Calculated properties

## monoclinic ScNb2O6 (space group #14)
HSE06 results
calculated minimum direct band gap: 1.61 eV
calculated Eg (with SOC): 1.56 eV

## trigonal InGaSiTeSe (space group #156)
HSE06 results
calculated minimum direct band gap: 1.30 eV
calculated Eg (with SOC): 1.20 eV

## triclinic Y6CrGe2S14 (space group #1)
HSE06 results
calculated minimum direct band gap: 1.88 eV

## monoclinic MnGe2Se4 (space group #12)
HSE06 results
calculated minimum direct band gap: 1.30 eV

## rhombohedral KAsO2NH (space group #148)
HSE06 results
calculated minimum direct band gap: 5.75 eV

## cubic In3Al5O12 (space group #230)
HSE06 results
calculated minimum direct band gap: 4.32 eV
calculated Eg (with SOC): 4.26 eV
theoretical density: 5.40 g/cm3
energy relative to the most stable decomposition products: 58 meV/atom

## cubic Ba3SrO4 (space group #221)
HSE06 results
calculated minimum direct band gap: 3.47 eV
calculated Eg (with SOC): 3.36 eV

## monoclinic KLiZnP2O7 (space group #14)
HSE06 results
calculated minimum direct band gap: 6.50 eV

## monoclinic Ba5Nb2O9(O2) (space group #15)
HSE06 results
calculated minimum direct band gap: 4.23 eV

## Ga2Te3 (space group Cc)
HSE06 results
calculated minimum direct band gap: 1.59 eV
calculated Eg (with SOC): 1.16 eV
theoretical density: 5.39 g/cm3
energy relative to the most stable decomposition products: -2 meV/atom
experimental value: Ga2Te3 (F-43m): band gap = 1.1 eV (298 K); Ga2Te3 (sphalerite, F-43m): density = 5.75 g/cm³

## orthorhombic CdAsP (space group #33)
r2SCAN results
calculated minimum direct band gap: 1.78 eV
calculated Eg (with SOC): 1.52 eV

## rhombohedral MnZrO3 (space group #161)
HSE06 results
calculated minimum direct band gap: 4.63 eV
theoretical density: 5.32 g/cm3
energy relative to the most stable decomposition products: 32 meV/atom